DFT results

| Compound | Symmetry | Method | Remark | Result |
|---|---|---|---|---|
| TiBe | Cmcm | r²SCAN | - | maximum local magnetic moment 0.40 μ_B; μ_0M_s 0.28 T; absolute value of the spin polarization at E_F 2 %; energy of the lowest non-ferromagnetic order relative to the ferromagnetic state 5.3 meV per magnetic atom |
| tetragonal MnSiP2 | I-42d, tetragonal | r²SCAN+rVV10 | - | maximum local magnetic moment 3.91 μ_B; μ_0M_s 0.00 T; energy of the lowest non-ferromagnetic order relative to the ferromagnetic state -212 meV per magnetic atom |
| tetragonal La2AcTl | P42/mmc, tetragonal | r²SCAN+rVV10 | the magnetic order is undecided | maximum local magnetic moment 0.22 μ_B; μ_0M_s 0.08 T; absolute value of the spin polarization at E_F 11 %; energy of the lowest non-ferromagnetic order relative to the ferromagnetic state 2.2 meV per magnetic atom |
| LaMnCuGe2 | P4/nmm | r²SCAN | - | maximum local magnetic moment 3.75 μ_B; μ_0M_s 0.00 T; absolute value of the spin polarization at E_F 0.0 %; energy of the lowest non-ferromagnetic order relative to the ferromagnetic state -82 meV per magnetic atom |